DFT results

- LiScTi2O6 [R3]: DFT-r2SCAN rigidity modulus 80 GPa, Young's modulus E 204 GPa
- Zr3S4 [Cmmm]: DFT-r2SCAN heat of formation -1.81 eV per atom
- CaC2 [Pa-3], (100) facet: DFT-r2SCAN ionization energy 5.58 eV
- Sc7MoN8 [Cmmm]: DFT-PBEsol bulk modulus B0 233 GPa
- CaYFeO4 [Cmc21], gap: G0W0, wavelength: 193, thickness: 500: G0W0 from r²SCAN (remark: by VASP) computed G0W0 band gap to which the spectrum is shifted 2.74 eV
- Er2MoO6 [P2/c]: DFT-r2SCAN bulk modulus B0 171 GPa
- Ti2Re3Al2 [I4/mmm]: DFT-r2SCAN rigidity modulus 70 GPa, Young's modulus E 190 GPa
- Na10Cu5Ti4GeO20 [C2/m]: r²SCAN+U (remark: without LO-TO splitting) highest optical phonon frequency at Γ 650 cm-1
- TlCuCd2Sb2Se4S2 [I-42m]: DFT-r2SCAN density ρ 5.61 g/cm³, energy above the convex hull of competing phases 28 meV atom⁻¹, cohesive energy (E_coh) 2.91 eV per atom
- MoTeCl3O2F3 [Cm]: r²SCAN+rVV10 total magnetic moment per atom 0.00 μB per atom
- YSbSe3 [Pnma]: TASK computed Eg,dir^TASK − Eg,fund^TASK 0.00 eV
- Sc3InO6 [R3], (0001) facet: DFT-r2SCAN surface energy γ 1.54 J/m2